First-principles data

TiN (100), bare, reaction C4H10O3P* + H2O → BuPO3H2 + OH* at a full inhibitor layer of butylphosphonic acid (bound by BuPO3H2 → PC4H10O3* + ½ H2; 5.6 per nm²), lateral cell area 1.78 nm², under 10 Pa of gas
functional: transition-state theory on r2SCAN+rVV10
remark: this method missed its lab check on layers' densities and losses; a higher saddle may lie on the way; its electronic state is in doubt
Arrhenius parameter E_a for the rate constant from the adsorbed state at 250 °C: 1.60 eV
log10 A (s⁻¹), reaction from the adsorbed state, 250 °C: 10.0
lg(k/s⁻¹) for the reaction starting from the adsorbed state, 250 °C: -5.5

hydroxylated (-111) surface of monoclinic HfO2 with terminal and bridging OH coverages of 2.3 and 2.3 nm⁻², respectively, bis(ethylcyclopentadienyl)ruthenium adsorbed on a full inhibitor layer of (dimethylamino)trimethylsilane (bound by SiMe3(NMe2) + H* → SiC3H9* + C2H7N; 3.1 per nm²), simulation cell cross-section 1.31 nm²
functional: transition-state theory on ωB97M-V//r2SCAN+rVV10
remark: not checked against measurements; crowded by its periodic images; with estimated vibrations
log10 of the rate constant for non-dissociative desorption in s⁻¹ at 150 °C: 10.4
log10 of the rate constant for non-dissociative desorption in s⁻¹ at 250 °C: 11.9
log10 of the rate constant for non-dissociative desorption in s⁻¹ at 350 °C: 12.9

clean W(110) surface, reaction Hf(MeCp)2Me2 → Hf(MeCp)Me2* + MeCp* (Hf(MeCp)2Me2 = dimethylbis(methylcyclopentadienyl)hafnium) at a full inhibitor layer of acetic acid (bound by AcOH → C2H3O2* + ½ H2; 7.4 per nm²), lateral cell area 1.48 nm², under 10 Pa of gas
functional: transition-state theory on rev-vdW-DF2//r2SCAN+rVV10
remark: not checked against measurements; a surface atom is drawn up, over an unknown barrier; from a constrained structure, not a true saddle; its electronic state is in doubt; the final products' energy is unknown; the inhibitors move aside, over an unknown barrier; with estimated vibrations
log10 of the site-normalized net reaction rate in s⁻¹ at 150 °C, with competing channels neglected: -109.7
log10 of the site-normalized net reaction rate in s⁻¹ at 250 °C, with competing channels neglected: -89.4
log10 of the site-normalized net reaction rate in s⁻¹ at 350 °C, with competing channels neglected: -75.5

bare Ru(10-10), reaction MoF6 → MoF5* + F*, 0.92 nm² cell, gas at 10 Pa
functional: transition-state theory on r2SCAN+rVV10
remark: this method missed its lab check on sticking probabilities; r2SCAN+rVV10's magnetism here may be an artefact
Arrhenius parameter E_a for the rate constant from the adsorbed state at 250 °C: 0.21 eV
log10 A (s⁻¹), reaction from the adsorbed state, 250 °C: 13.3
lg(k/s⁻¹) for the reaction starting from the adsorbed state, 250 °C: 11.2
common logarithm of the rate coefficient for the reverse process (per second) at 250 °C: 4.8
log10 γ (γ = reaction probability per collision) at 250 °C: 0.0